cubic BN, B_N center, charge +1, spin 1/2, about Cs symmetry, nucleus: N with 4 B at 1.52 to 1.58 Å, 2.64 Å from the atom with the most spin, mean of 2 alike
functional: DD-PBE0 on HSE06 geometries
remark: the ground state is unsure
isotropic ¹⁴N hfcc: 3.76 MHz
dipolar hyperfine coupling T of ¹⁴N (A∥ = A_iso + 2T): 2.58 MHz
local spin population from Voronoi analysis: 0.036 electrons